Computed values

Task: estimate the r²SCAN on HSE06 geometries result for an oxygen–aluminum divacancy (v(O)–v(Al)) in theta-Al₂O₃ (charge -2, spin 1/2, on the Al site with 4 O at a mean 1.77 Å and the O site with 3 Al at a mean 1.83 Å, about Cs symmetry, nucleus: Al with 4 O at 1.75 to 1.81 Å, 3.29 Å from the atom with the most spin) (remark: the isotropic part lacks core polarization).
Answer: a_iso(²⁷Al) 26.3 MHz and axial hyperfine coupling constant b of ²⁷Al with A∥ = a + 2b 1.44 MHz

Q: What does HSE06 give for As at the Al position (As(Al)) in wurtzite AlN (No. 186) (charge +1, spin 1/2, about Cs symmetry, nucleus: Al with 4 N at 1.87 to 1.89 Å, 1.88 Å from the atom with the most spin, mean of 2 alike) (remark: this charge is never the stable one; the isotropic part lacks core polarization)?
A: The a_iso(²⁷Al) is -6.26 MHz and the axial hyperfine coupling constant b of ²⁷Al with A∥ = a + 2b is 0.84 MHz.